Simulation summary

r2SCAN meta-GGA predicts that Sr2CdZn3O6 (P1, No. 1) has a mass density of 5.36 g cm⁻³ and an E_coh per atom of 4.16 eV per atom.
r2SCAN+rVV10 predicts that BaTe3 (Cmcm, No. 63) has a mass density of 6.01 g cm⁻³, an E_compound − E_competing phases of 204 meV/atom, an E_coh per atom of 3.29 eV per atom and a total density of states (TDOS) at E_F of 0.86 per eV per atom.